formula, space group, system, theory, remark, result, experiment
LaRu3Si2, P6/mmm, -, r2SCAN, -, electronic density of states near the Fermi level (within about 0.2 eV) 0.836 states/eV per atom, -
tetragonal Mn₆In₂CN, "P4/mmm, tetragonal", biaxially strained by -0.5% in the (001) plane, PBEsol, -, mean atomic volume 11.2 Å³/atom, -
rhombohedral Bi₂FeAlO₆, "R3, rhombohedral", -, TPSS, not the ground state, maximum local spin moment 3.993 Bohr magnetons, -
orthorhombic HfVNb₂N₄, "Pmm2, orthorhombic", -, MACE-MPA-0 (machine-learned potential), -, "G_Hill 133.6 GPa; Young's modulus (Voigt–Reuss–Hill average) 340.8 GPa; Poisson's ratio ν_H in the Hill approximation 0.275; speed of sound (longitudinal, polycrystalline) 6.802 km s⁻¹; isotropic aggregate V_S 3.788 km s⁻¹; Debye temperature (elastic) 573.5 K", -
NiSi2, Fm-3m, at 8 GPa, PBE, -, cell length a 5.355 Å; mass density 4.968 g/cm^3; average distance from each atom to its closest neighbor 2.319 Å; shortest Si–neighbor distance in the first coordination shell 2.319 Å; first-shell Si bond distance (max.) 2.319 Å; relative volume variation -4.835 %, "NiSi2 (CaF2 type, Fm-3m) at ambient pressure: a = 5.393 Å; NiSi2 (Fm-3m) at ambient pressure: density = 4.83 g/cm³"
monoclinic VNbAs₂Cl₂, "P2/m, monoclinic", biaxially strained by +1% in the (010) plane, PBEsol, -, theoretical band gap 0.00 eV, -
trigonal CsAu₃S₂, "P3̄m1, trigonal", -, r2SCAN, -, theoretical band gap 2.38 eV, -
orthorhombic ZrSiO₄, "Cmmm, orthorhombic", -, HSE03, -, theoretical minimum direct band gap 2.799 eV, -
cubic SnTiO3, Pm-3m, -, PBEsol, -, theoretical minimum direct band gap 1.062 eV, -
tetragonal K₃TaO₈, "I4̄2m, tetragonal", "(001) biaxial strain, ε_∥ = +1.5%, ε_⊥ = 0", PBEsol, -, wavenumber of the lowest-lying optical phonon at the Brillouin zone centre (negative if imaginary) 24.30 cm⁻¹; average ε_∞ 2.702; direction-averaged n(0) 1.644; birefringence Δn (n_e − n_o) 0.007, -
monoclinic Ni₃Ag₃Sn₂, "Pm, monoclinic", biaxially strained by +1% in the (001) plane, PET-OMat-S (machine-learned potential), -, total energy per atom referenced to zero strain 1.503 meV/atom; average in-plane stress (tensile positive) 1.425 GPa, -
GeSb2Te4, R3m, -, rev-vdW-DF2, -, formation energy from the elements -0.11 eV atom⁻¹, GeSb2Te4 (phase not stated): formation enthalpy = -92 kJ/mol
orthorhombic Ag₅InSn₂, "Pmm2, orthorhombic", -, PBE, -, first-shell In bond distance (max.) 3.275 Å, -
tetragonal LaScNiO₄, "I4mm, tetragonal", -, LAK, -, magnetization M 0.27 μB per atom, -
CsCl-type CsAu, -, +2.4% axial strain in the [001] direction, r2SCAN+D3(BJ), -, hole conductivity effective mass (directional harmonic mean) 0.192 m0; total energy per atom referenced to zero strain 1.056 meV/atom; axial stress under uniaxial loading (tensile positive) 0.381 GPa, -
SC16 GaAs, -, -, r2SCAN, doubtful: it includes the strain energy of another functional's geometry, E − E(NiAs-type) -277.5 meV/atom, -